1. zinc-blende CdTe, F at the Te position (F_Te), charge +1, C2v symmetry: RPBE at r²SCAN's lattice ⟨d(F–Cd)⟩ (defect F, 2 neighbors, 64-site cell, 1 k-point) 2.274 Å